Simulation summary

| compound | symmetry | system | theory | mean atomic volume [Å3/atom] |
|---|---|---|---|---|
| GaHgMgTi | #47 | - | rMS-RPBEl | 18.0 |
| Ta2Ru4CoNi | P4/mmm | -1% uniaxial strain along [001] | r2SCAN meta-GGA | 13.7 |
| Ca3Ga4Sn2 | #12 | - | r2SCAN meta-GGA | 25.0 |
| Au5CaSi2 | #71 | +1% [010] uniaxial strain | PET-MAD-S 1.6 (machine-learned potential) | 19.1 |
| Ce2InNi4Si3 | #115 | - | DFT (PBEsol) | 15.9 |
| GaIn5Sb6 | #156 | under 8 GPa pressure | DFT (PBEsol) | 29.2 |
| CoNi2PtSi4 | #107 | -1.2% (001) biaxial strain | HISS | 11.6 |
| Si3GeC4 | Amm2 | at 6 GPa | DFT-LDA | 10.7 |
| Ag2BaGeS3Se | #4 | - | HSE06 hybrid DFT | 24.9 |
| Ni3S4Sn | #215 | - | DFT (PBEsol) | 16.4 |
| PdPt5Ta4 | #123 | +4.5% [100] uniaxial strain | DFT (PBEsol) | 16.0 |
| CrMn3Ni2 | Amm2 | +0.8% biaxial strain in the (001) plane | DFT (PBEsol) | 10.5 |